Mo₃O₇F₂ (space group #5) by r²SCAN → bulk modulus 185 GPa
CaFe₂As₂ (space group #164) by r²SCAN → bulk modulus 69 GPa
RuAl3 (space group P42/mnm) by r²SCAN → bulk modulus 123 GPa
ordered Hf₀.₅Ti₀.₅B₂ (space group #191) by r²SCAN → bulk modulus 257 GPa
SrY5P2S4 (space group P-3m1) by PBEsol → bulk modulus 89 GPa
LiZrSe2 (space group P-3m1) by r²SCAN → bulk modulus 56 GPa
Cr₃ReB₈ (space group #6) by r²SCAN → bulk modulus 311 GPa
MoGa₅ (space group #140) by r²SCAN → bulk modulus 80 GPa
Na₃NbO₄ (space group #13) by r2SCAN+rVV10 → bulk modulus 82 GPa
NiZnSi (space group #129) by r²SCAN → bulk modulus 133 GPa
NaCa₂Zn₄N₄F (space group #11) by r²SCAN → bulk modulus 103 GPa
LiMgTi₂TaC₂O₃ (space group #186) by r²SCAN → bulk modulus 179 GPa
ordered Mg₀.₂₅Hg₀.₇₅As₄ (space group #2) by r²SCAN → bulk modulus 39 GPa
ordered MgHf₀.₅Zr₁.₅N₃ (space group #5) by r²SCAN → bulk modulus 222 GPa
SbNOF₆ (space group #1) by r2SCAN+rVV10 → bulk modulus 22 GPa
TiMoC₂ (space group #141) by PBEsol → bulk modulus 321 GPa
ordered Ge₀.₉Si₀.₁ (space group #63) by r²SCAN → bulk modulus 70 GPa
SrBi₂Se₄ (space group #166) by r2SCAN+rVV10 → bulk modulus 36 GPa
Sc₃Ga₄O₁₀ (space group #166) by r²SCAN → bulk modulus 100 GPa
BaNi₃Ge₂ (space group #194) by r²SCAN → bulk modulus 94 GPa
Ta₂OsIrSi₂ (space group #26) by r²SCAN → bulk modulus 280 GPa
CuTi₂BSe₂ (space group #156) by r²SCAN → bulk modulus 117 GPa
K2Se3 (space group Cmc21) by r2SCAN+rVV10 → bulk modulus 20 GPa
SrCo₂Al₉ (space group #36) by r²SCAN → bulk modulus 91 GPa
In₂Te₃Se₂ (space group #12) by r2SCAN+rVV10 → bulk modulus 21 GPa
V2BrClF4 (space group P2/m) by r2SCAN+U+rVV10 → bulk modulus 37 GPa
NiCr₂O₇ (space group #14) by r2SCAN+U → bulk modulus 14 GPa
CaY₄BiSe₄ (space group #87) by r2SCAN+rVV10 → bulk modulus 72 GPa
Co4Sn3Ge3Te6 (space group R-3) by r²SCAN → bulk modulus 82 GPa
brownmillerite Sr₂Fe₂O₅ (space group #46) by r2SCAN+U → bulk modulus 128 GPa
Be₄Si₂C₅ (space group #164) by r²SCAN → bulk modulus 203 GPa
KCoO₂ (space group #122) by r2SCAN+U+rVV10 → bulk modulus 66 GPa